Computed values

NpNi4Pt(111) surface (#216) / r2SCAN / r²SCAN adsorption energy E_ads of molecularly adsorbed H2O: -0.90 eV
Ti2SnC MAX phase (P63/mmc) / r2SCAN / average volume per atom: 14.9 Å^3/atom